Calculated properties

Q: What does OFR2 give for tetragonal Mn2Ge (I4/mmm)?
A: The density of states within about 0.4 eV of the Fermi level is 0.835 states/eV per atom, the spin polarisation near the Fermi level is 23.69 % and the largest spin moment on one atom is 2.884 μB.

Q: What does PET-OMat-S (machine-learned potential) give for monoclinic CuAg3Hf2P4 (Cm)?
A: The bulk modulus is 99 GPa.

Q: What does PET-OMat-S (machine-learned potential) give for CoCu2 (P2/m)?
A: The volume is 11.5 Å³ per atom.

Q: What does SG4 give for a (101) slab of tetragonal Ru2CoCuAl2 (P4/mmm) (8.3 Å film)?
A: The density of states within about 0.2 eV of the Fermi level is 1.073 states/eV per atom.

Q: What does r²SCAN0 give for monoclinic Cd5HgSe5Te (Cm)?
A: The computed widest gap near the Fermi level is 2.002 eV and the computed gap between filled and empty levels is 2.002 eV.

Q: What does r²SCAN+D3(BJ) give for Mg incorporated on the Ca sublattice in trigonal Ca2Bi2Se5 (P-3m1) (1 in 8)?
A: The lattice constant a is 4.145 Å, the lattice constant c is 16.55 Å, the mean distance from the doped site to its 6 nearest neighbours is 2.816 Å and the change in volume per atom is -1.116 %.

Task: estimate the DFT-LDA result for the (100) surface of Y2ZrP3 (I4/mmm) (7.7 Å film).
Answer: density of states within about 0.2 eV of the Fermi level 0.365 states/eV per atom

Task: estimate the GGA-PBEsol result for a (110) slab of tetragonal Hf5C4N (I4/m) (10.3 Å film).
Answer: surface energy 3.04 J/m²